[r²SCAN] Sb2SO6 in C2/c, (010) in-plane biaxial strain of -0.75%: lattice constant a = 13.15 Å, density = 4.844 g/cm³, mean distance to the nearest neighbour = 1.703 Å, shortest distance from Sb to its first shell of neighbours = 1.981 Å, longest distance from Sb to its first shell of neighbours = 2.159 Å, strain normal to the (010) plane = 0.771 % [observed: unstrained Sb2SO6 (phase not stated): density = 4.89 g/cm³ (listed as specific gravity)]
[vdW-DF-cx] NbMo4Pt2Al in P-4m2: calculated band gap = 0.0 eV